Calculations on carbon on oxygen's site with extra hydrogen near the interface of amorphous SiO2 on amorphous InGaZnO4, model 2 (1.7 Å into the a-SiO2 from interface 1) with hybrid DFT (HSE06) (remark: one site in one model) yield a net spin moment, q = 0 of 1 μB and a Hirshfeld spin population of the most spin-polarized atom, C, charge state 0 of 0.68 μB. Calculations on H added to a threefold-coordinated Si atom (bonded to three C) near the 4H-SiC(1-100)–SiO2 interface (0.3 Å deep in the 4H-SiC, measured from interface 1) with hybrid DFT (HSE06) (remark: one site in one model) yield a net spin moment, q = 0 of 0.00 μB. Calculations on tantalum atom replacing hafnium in a free-standing 1T-HfS2 monolayer with hybrid DFT (HSE06) (remark: such sites, shapes and spins missed their lab check) yield a M_tot (spin only, q = +1) of 0.0 μB, a nearest-neighbor Ta–S distance in charge state +1 of 2.45 Å, a Bader partial charge on the Ta atom, cell charge +1 of 2.33 e, a M_tot (spin only, q = 0) of 1 μB, a nearest-neighbor Ta–S distance in charge state 0 of 2.46 Å and a Bader partial charge on the Ta atom, cell charge 0 of 2.11 e. With hybrid DFT (HSE06), we obtain for extra H atom at an interstitial site near the amorphous HfO2/amorphous In3GaZn2O8 interface (distance to interface 2 = 3.6 Å, in a-In3GaZn2O8, CN(O) = 1 at q = +1, CN(Ga) = 1 and CN(In) = 1 at q = -1) (remark: one site in one model; its depth differs with its charge) a net spin moment, q = -1 of 0.00 μB, a nearest-neighbor distance of the H atom, to Ga, charge state -1 of 1.644 Å and an IAO partial charge on H (charge state -1) of -0.20 e. With hybrid DFT (HSE06), we obtain for an O vacancy with added S near the interface of amorphous Al2O3 on amorphous InGaZnO4 (0.4 Å into the amorphous Al2O3 from interface 2) (remark: one site in one model) a net spin moment, q = 0 of 0.00 μB, a nearest-neighbor distance of the S atom, to Al, charge state 0 of 2.211 Å and an IAO partial charge on S (charge state 0) of -0.33 e. With hybrid DFT (HSE06), we obtain for V_O near the Al2O3/GaN(0001) interface (Ga-face (0001) GaN/a-Al2O3 interface 1, site 2.7 Å into the Al2O3, bonded to 3 Al) (remark: one site in one model) a net spin moment, q = 0 of 0.00 μB and a shortest Al-Al distance across the vacancy in charge state 0 of 2.58 Å. With hybrid DFT (HSE06), we obtain for ruthenium atom replacing sulfur in a free-standing 2H-MoS2 monolayer (remark: such sites, shapes and spins missed their lab check) a M_tot (spin only, q = +1) of 3 μB, a nearest-neighbor Ru–Mo distance in charge state +1 of 2.66 Å, a Bader partial charge on the Ru atom, cell charge +1 of 0.32 e, a M_tot (spin only, q = 0) of 2 μB, a nearest-neighbor Ru–Mo distance in charge state 0 of 2.65 Å and a Bader partial charge on the Ru atom, cell charge 0 of 0.13 e. Calculations on a Si dangling bond (backed by three Si, a centre of the Pb family) near the interface of SiO2/Si0.75Ge0.25(110) strained to Si (depth in Si0.75Ge0.25 = 1.0 Å, relative to interface 1) with hybrid DFT (HSE06) (remark: one site in one model) yield a net spin moment, q = +1 of 0.00 μB, a nearest-neighbor distance of the Si atom, to Si, charge state +1 of 2.306 Å and an IAO partial charge on Si (charge state +1) of 0.13 e. With hybrid DFT (HSE06), we obtain for bromine atom replacing tellurium in a free-standing 2H-MoTe2 monolayer (remark: may be a broken-symmetry spin state; such sites, shapes and spins missed their lab check) a M_tot (spin only, q = 0) of 1 μB. With hybrid DFT (HSE06), we obtain for an O vacancy with added F near the interface of amorphous Al2O3 on amorphous InGaZn4O7 (2.2 Å into the amorphous InGaZn4O7 from interface 1) (remark: one site in one model) a net spin moment, q = +1 of 0.00 μB, a nearest-neighbor distance of the F atom, to Zn, charge state +1 of 2.095 Å and an IAO partial charge on F (charge state +1) of -0.79 e. With hybrid DFT (HSE06), we obtain for an adatom of S on free-standing monolayer 2H-WS2 (remark: such sites, shapes and spins missed their lab check) a M_tot (spin only, q = 0) of 0.0 μB and a M_tot (spin only, q = -1) of 1 μB. With hybrid DFT (HSE06), we obtain for interstitial H near the interface of Si3N4 on the polar faces of GaN (5.4 Å into the GaN from interface 2, the N face, (000-1), of GaN against Si3N4, bonded to 1 Ga + 1 N at charge +1, bonded to 3 Ga at charge -1) (remark: one site in one model; the H stays a proton, with its electrons on the stack's own atoms) a net spin moment, q = 0 of 1 μB, a nearest-neighbor distance of the H atom, to N, charge state 0 of 1.042 Å, an IAO partial charge on H (charge state 0) of 0.20 e and a Hirshfeld spin population of the most spin-polarized atom, Ga, charge state 0 of 0.29 μB. Calculations on an O vacancy with added N near the interface of amorphous HfO2 on amorphous InGa3Zn2O8 (0.7 Å into the amorphous InGa3Zn2O8 from interface 1) with hybrid DFT (HSE06) (remark: one site in one model) yield a net spin moment, q = +2 of 1 μB, a nearest-neighbor distance of the N atom, to O, charge state +2 of 1.319 Å, an IAO partial charge on N (charge state +2) of -0.45 e and a Hirshfeld spin population of the most spin-polarized atom, N, charge state +2 of 0.60 μB. With hybrid DFT (HSE06), we obtain for an O vacancy with added 2 H near the interface of amorphous Al2O3 on bixbyite In2O3(001) (7.3 Å into the bixbyite In2O3 from interface 1) (remark: one site in one model) a net spin moment, q = +2 of 0.00 μB. With hybrid DFT (HSE06), we obtain for a Si dangling bond (backed by three Si, a centre of the Pb family) near the interface of SiO2 on Si(110) (model 2) (2.2 Å into the Si from interface 2) (remark: one site in one model) a net spin moment, q = +1 of 0.00 μB, a nearest-neighbor distance of the Si atom, to Si, charge state +1 of 2.224 Å and an IAO partial charge on Si (charge state +1) of 0.23 e. With hybrid DFT (HSE06), we obtain for near-interfacial V_O defect with one S atom added, a-Al2O3 on a-InGa3Zn2O8 (0.3 Å into the a-InGa3Zn2O8 from interface 1) (remark: one site in one model) a net spin moment, q = +1 of 1 μB, a nearest-neighbor distance of the S atom, to Ga, charge state +1 of 2.341 Å, an IAO partial charge on S (charge state +1) of -0.39 e and a Hirshfeld spin population of the most spin-polarized atom, O, charge state +1 of 0.43 μB.